Calculated properties

When gaseous OsOF3⁻ (singlet, anion of: trifluorooxoosmium) is calculated with ωB97X-D3(BJ), the zero-point energy is 0.230 eV, the lowest harmonic wavenumber is 71 cm-1 and the highest harmonic wavenumber is 1035 cm-1.
We ran ωB97X-D3(BJ) on gaseous SeHF (name: fluorohydridoselenium) and found that its zero-point energy is 0.250 eV.
When gaseous InMe(SiMe3) (name: methyl(trimethylsilyl)indium) is calculated with ωB97X-D3(BJ), the zero-point energy is 3.987 eV.
We ran ωB97X-D3(BJ) on gaseous InMe(NH3)⁺ (doublet, cation of: ammine(methyl)indium) and found that its zero-point energy is 1.983 eV.
We ran ωB97X-D3(BJ) on gaseous InH(NH2)2⁺ (doublet, cation of: diamidohydridoindium) and found that its zero-point energy is 1.488 eV, its lowest harmonic wavenumber is 13 cm-1 and its highest harmonic wavenumber is 3720 cm-1.
When gaseous BHMeCl⁺ (doublet, cation of: chloro(methyl)borane) is calculated with ωB97X-D3(BJ), the zero-point energy is 1.260 eV, the lowest harmonic wavenumber is 122 cm-1 and the highest harmonic wavenumber is 3242 cm-1.
We ran ωB97X-D3(BJ) on gaseous BI⁻ (doublet, anion of: boron monoiodide) and found that its zero-point energy is 0.021 eV and its harmonic wavenumber is 335 cm-1.
When gaseous WFCl4⁻ (triplet, anion of: tetrachlorofluorotungsten) is calculated with ωB97X-D3(BJ), the zero-point energy is 0.186 eV, the lowest harmonic wavenumber is 81 cm-1 and the highest harmonic wavenumber is 657 cm-1.
We ran ωB97X-D3(BJ) on gaseous InCl2(OEt)⁻ (doublet, anion of: dichloro(ethoxo)indium) and found that its zero-point energy is 1.943 eV.
We ran ωB97X-D3(BJ) on gaseous InBr3(OMe2)⁻ (doublet, in loosely held pieces, anion of: tribromo(dimethyl ether)indium) and found that its zero-point energy is 2.251 eV.
When gaseous ZrF(NMe2)⁻ (doublet, anion of: (dimethylamido)fluorozirconium) is calculated with ωB97X-D3(BJ), the zero-point energy is 2.234 eV.
When gaseous Mo(C4H6)⁺ (quartet, cation of: (butadiene)molybdenum) is calculated with ωB97X-D3(BJ), the zero-point energy is 2.390 eV.